Computed values

With GW (G0W0@r²SCAN), we obtain for chalcopyrite copper gallium sulfide a calculated smallest direct gap of 1.679 eV. Experimentally, CuGaS2 (I-42d) has a band gap of 2.33 eV.
With WC, we obtain for Co3GeSi (space group Cmcm) (-2.4% (001) biaxial strain) an electronic density of states near the Fermi level (within about 0.2 eV) of 0.586 states/eV per atom, a degree of spin polarisation around E_F of -6.65 % and a highest spin moment of any atom of 0.533 Bohr magnetons.
With MVS, we obtain for Al3Mg2Rh (space group R-3m) an electronic density of states near the Fermi level (within about 0.2 eV) of 0.294 states/eV per atom.
Calculations on CdHg2SSe2 (space group Imm2) with MACE-MPA-0 (machine-learned potential) yield a bulk elastic modulus of 41 GPa.